non-crystalline InGaZnO$_4$ formed by cooling at 270 kelvin per picosecond, O atom (bonded to 2 Ga; 3.87 Å from the defect) at an O vacancy holding one H (charge +1; as H on metal; the missing O was bonded to 1 In, 1 Ga and 1 Zn; nearest metals Ga at 2.0 Å, In at 2.1 Å, Zn at 2.7 Å, In at 3.1 Å and Ga at 3.4 Å) by r²SCAN (remark: such values missed their lab check; a learned potential made the glass) => nuclear quadrupole coupling constant C_Q of ¹⁷O -5.55 MHz, η$_Q$ 0.84